Calculated properties

| Crystal | Space group | Functional | ⟨d_NN⟩ (Sb site, 3-fold coordination) [Å] |
|---|---|---|---|
| AuB₃Sb₃ | Pm, monoclinic | DFT (PBE) | 2.506 |
| Cs₄PdNiSb₄ | C2/m, monoclinic | DFT (PBEsol) | 2.657 |